Simulation summary

According to PBE0-D3(BJ)//ωB97X-D3(BJ), the gas-phase dissociation C4F10 → CF3CFCF2CF3 + F (parent molecule: decafluorobutane) (remark: not checked against measurements) has a bond dissociation energy at 0 K of 4.70 eV.